Calculated properties

With r2SCAN ΔSCF on HSE06 geometries, we obtain for a Hf atom (bonded to 5 O at 1.95 to 2.12 Å; 2.1 Å from the defect's centre; 1.7 Å into the monoclinic HfO2 from the interface) at an O vacancy (charge +2; 0.8 Å into the monoclinic HfO2 from the interface) in a stack of monoclinic HfO$_2$(001) film on an amorphous SiO$_2$ substrate (remark: atoms' shifts narrowly missed their lab check; one small model of the interface; the frozen core made Hf's shifts 21% too large in test molecules; not converged with the cell's size) a ΔE$_B$(Hf 4f) relative to the same atom in the defect-free system of 1.45 eV. Calculations on an O atom (neighbours Ga at 2.02 Å (which has 5 O), In at 2.11 Å (4 O), In at 2.14 Å (5 O); 2.54 Å from the defect) at an O vacancy (charge 0; the missing O was bonded to 2 In and 2 Ga; nearest metals Ga at 1.6 Å, In at 2.0 Å, In at 2.2 Å, Ga at 2.2 Å and Zn at 3.5 Å) in amorphous In-Ga-Zn oxide (In:Ga:Zn = 2:3:1) (1 eV broadening, energy scale calibrated to ZnO's measured peak) with r2SCAN with half a core hole (remark: such values missed their lab check; a learned potential made the glass) yield an O K-edge XANES onset energy at σ = 0.25 Mb of 530.66 eV, an O K-edge XAS intensity-weighted average energy (IWAE, 528–548 eV) of 538.28 eV, a location of the 1st of 3 maxima in the O K-edge absorption cross-section of 533.9 eV, an O K-edge absorption peak energy (2nd of 3 peaks) of 539.4 eV and an energy of the 3rd of 3 peaks in the O K-edge XAS spectrum of 545.3 eV. With DFT (LDA), we obtain for wurtzite MgO in which 4 Mg atoms are replaced by Zn, in 16 formula units (one SQS supercell, lattice and ions fully relaxed) (remark: not checked against measurements; the wurtzite cell's phonons weren't tested) an energy difference from the rocksalt polymorph of 105.3 meV per formula unit. Calculations on adsorbed CH$_2$CCHCCH on Sc–Si-terminated ScSi(010) (lattice constants ordered c < a < b) with detailed balance with unit sticking on r2SCAN+rVV10//rev-vdW-DF2 (remark: the same calculation in rev-vdW-DF2 missed its lab check on binding energies) yield a log₁₀ of the desorption rate coefficient in s⁻¹ at 200 °C of -20.9, a log₁₀ of the desorption rate coefficient in s⁻¹ at 300 °C of -13.9 and a log₁₀ of the desorption rate coefficient in s⁻¹ at 400 °C of -8.9. Calculations on the gas-phase ion-pair formation e⁻ + AcOnBu → CH3CH2CH2CHOC(O)CH3⁺ + H⁻ + e⁻ (parent molecule: butyl acetate) with CCSD(T)//ωB97X-D3(BJ) (remark: not checked against measurements) yield a 0 K thermochemical threshold energy of 9.94 eV. Calculations on a single W adatom at an A step (with a square microfacet) of Cu(111) with r2SCAN+rVV10 (remark: this method missed its lab check on metal adatoms; the adatom is metastable, as it's lower once it enters or rearranges the surface) yield a ΔE$_{ads}$ at the bottom of the step, from the free atom (negative for exothermic adsorption) of -4.338 eV. Calculations on the breaking of the silicon–silicon bond in SiH$_3$-SiH$_3$ (a molecular model of silicon) by the OH⁻ ion in water (2 additional explicit water molecules, 1 M etchant, associative mechanism) with ωB97M-V/SMD//B3LYP-D4 (remark: this method missed its lab check; the change with temperature is unreliable) yield an effective activation Gibbs energy at 80 °C (maximum rise above the lowest preceding minimum, reactants included) of 46.1 kJ mol⁻¹ and a log10(k$_{Eyring}$/s⁻¹) per bond at 80 °C with 1 mol/L etchant of 6.1. With r2SCAN molecular dynamics, we obtain for one impact of a neutral 25 eV Cl atom on NH$_2$- and NH-containing a-Si$_3$N$_4$ in a rearranged atomic configuration (normal incidence, impact parameters 1.12 Å to N (4.2 Å deep) and 0.41 Å to Si (5.2 Å deep), slab at 0 K, depth measured from the topmost host atom, positive inward) (remark: one trajectory, not a mean; a learned potential made the glass) a substrate kinetic energy E$_k$ at 524.3 fs of 3.37 eV. Calculations on interstitial hydrogen in ordered Mg$_{0.25}$Zn$_{0.75}$Se (P$\bar{4}$3m, No. 215) (ordered alloy) with DFT-HSE06 (remark: a lower state may be missing) yield a maximum stable charge state, q$_{max}$ of 1 e and a lower end of the stable charge-state range of -1 e. With DFT-PBEsol, we obtain for the band of the O-H stretch of hydrogen-bonded OH bonded to Si (one mode per cell) at the reacting site after the step O-SiMe3* + MoO2Cl2 → O-MoO2Cl* + SiMe3Cl (earlier: SiMe3(NMe2) binds at O-H and loses NMe2 as HNMe2) on α-cristobalite SiO2(101) with 4.9 single silanols per nm² (1.6 nm² cell) (remark: such values missed their lab check in r2SCAN+rVV10; the product may have lower forms) a harmonic wavenumber of 3297 cm⁻¹. Calculations on the band of the symmetric Si-H stretch of SiH2 bonded to two Ge (one mode per cell) at the reacting site before the step SiH2* → SiH* + H* (bridging neighbouring atoms of two dimers in one row (Ge and Ge)) on otherwise clean Si(001)-2×1, with its top layer of Ge (2.4 nm² cell) with rev-vdW-DF2 yield a harmonic wavenumber of 2066 cm⁻¹. Calculations on the NH$_3$-promoted hydrolytic scission of the Si–O bond of Si(OH)$_2$-O in the cyclic cluster Si(OH)$_2$O(SiH$_2$O)$_2$ modelling strained SiO$_2$, in water (3 additional explicit water molecules, 1 M etchant, associative mechanism) with LC-ωPBE-D3(BJ)/SMD//B3LYP-D4 (remark: this method missed its lab check) yield an effective activation Gibbs energy at 25 °C (maximum rise above the lowest preceding minimum, reactants included) of 50.3 kJ mol⁻¹ and a log10(k$_{Eyring}$/s⁻¹) per bond at 25 °C with 1 mol/L etchant of 4.0. With DFT-r2SCAN, we obtain for H_i defect in amorphous In-Sn oxide, cation ratio In:Sn = 9:1 (number of atoms: 153, sample index: 2, Fermi level: CBM, reference: ½H$_2$) (remark: a learned potential made the glass; not checked against measurements) a min. E$_f$ over sites (charge state +1) of -1.72 eV and a defect formation energy at the lowest-energy site (q = -1, only the hydride counted for q = -1) of 1.30 eV. With optB86b-vdW on r2SCAN geometries, we obtain for cobalt at the silicon position in zirconium silicide ZrSi$_2$ (Cmcm, No. 63) (lowest-energy inequivalent site, rich limits bounded by the elemental phases or spontaneous vacancy formation, competing compounds not considered) (remark: not checked against measurements) a dissolution energy of Co from bulk Co (Zr-rich) of -0.37 eV and a dissolution energy of Co from bulk Co (Si-rich) of 0.64 eV. Calculations on migration of the nitrogen interstitial in titanium silicide Ti$_5$Si$_3$ (P6$_3$/mcm, No. 193) (∥ [001], fastest axis) with r2SCAN + harmonic transition-state theory (remark: not checked against measurements) yield a log₁₀[D(100 °C)/(m² s⁻¹)] of -48.8, a log₁₀[D(400 °C)/(m² s⁻¹)] of -29.9, a log₁₀[D(800 °C)/(m² s⁻¹)] of -21.1, an apparent activation energy of the diffusion coefficient at 400 °C of 3.15 eV and a log₁₀ of the diffusivity prefactor in m²/s at 400 °C of -6.3. With DFT-HSE06, we obtain for a near-interface Ga dangling bond (3 × N back bonds) with NH$_2$ added, SiO$_2$ on polar GaN faces (0.7 Å into the GaN from its (0001) gallium-face interface with SiO$_2$ (interface 1)) (remark: one site in one model; the passivant also bonds to other atoms; its depth differs with its charge) a total spin magnetic moment (q = 0) of 0.00 μ_B.